Calculated properties

* SiSn (Cm): LAK (remark: doubtful: the gap is so narrow that the bands may be crossed or inverted) calculated smallest direct gap 0.028 eV
* CPb<sub>3</sub> (P-4m2): PET-OMat-S (machine-learned potential) lowest optical phonon at the zone centre (negative if imaginary) 25.12 cm⁻¹
* In2SeS, sheet: HSE06@PBE (remark: doubtful) ionization potential 6.5 eV
* Ge<sub>3</sub>Si<sub>3</sub>N<sub>8</sub> (R3), +1.5% biaxial strain in the (0001) plane: PBE volume 11 Å³/atom